Cs2KGaP2 [Ibam] was studied in r2SCAN, where its ΔEf equals -0.6 eV/atom. CdHfS₃ [R-3, rhombohedral] was studied in r2SCAN+rVV10, where its total magnetic moment per atom equals 0.0 μB per atom. CaNiSi3 [I4mm] was studied in r2SCAN, where its total magnetic moment per atom equals 0.0 μB per atom. Within r2SCAN, ZnBeS₂ [Cm, monoclinic] is found to have a ΔEf of -1.1 eV/atom. Within r2SCAN, K₂LiAl₃F₁₂ [R-3m, rhombohedral] is found to have a ΔEf of -3.6 eV/atom. Within HSE06, Zr₂IBr₃ [Pmn2₁, orthorhombic] is found to have a calculated energy gap of 0.9 eV. Within r2SCAN+rVV10, AcCl3 [P63/m] is found to have a ρ_calc of 4.84 g cm⁻³ and an energy of cohesion of 4.91 eV/atom. Measurements on it find a density of 4.81 g/cm³ (printed as specific gravity). Within HSE06, WB2PS3 [P-3m1] is found to have a calculated energy gap of 0.8 eV. Within r2SCAN, tetrasodium orthosilicate (Na₄SiO₄) [Fddd, orthorhombic] is found to have a ρ_calc of 2.61 g cm⁻³, a decomposition energy ΔEd (compound minus competing phases) of 25 meV/atom and an energy of cohesion of 4.51 eV/atom. Experimentally, Na4SiO4 (P-1) has a density of 2.5 g/cm³. Th2UO6 [P-3m1] (temperature: 2400) was studied in PET-OMat, by classical dynamics at 300 K, where its linear expansion coefficient α at 300 K from uMLIP molecular dynamics equals 11.8 ppm/°C. Zr2Ir2BiSb [P3m1] was studied in HSE06, where its calculated minimum direct band gap equals 1.52 eV. Mn₃RhC [Pm-3m, cubic] was studied in r2SCAN, where its ρ_calc equals 7.60 g cm⁻³, its decomposition energy ΔEd (compound minus competing phases) equals 94 meV/atom, its energy of cohesion equals 4.72 eV/atom and its DOS at EF equals 0.49 per eV per atom.